Calculated properties

- InGaZnO$_4$ (amorphous, low density, 4.75 g/cm³), O atom (bonded to 3 In; 2.03 Å from the defect) at interstitial H (charge +1; as a hydroxyl; nearest metals Ga at 2.5 Å, In at 2.8 Å, In at 2.9 Å, In at 3.0 Å and In at 3.0 Å): DFT-r2SCAN (remark: not checked against measurements; a learned potential made the glass; includes a lasting rearrangement of the glass; without the cell's charged background, about 0.2 eV higher per unit of positive charge; with the core hole its sign may differ) O 1s binding energy shift in the initial-state approximation, relative to the O mean in the pristine film 0.06 eV, initial-state chemical shift of the O 1s XPS binding energy from the same atom's defect-free value 0.46 eV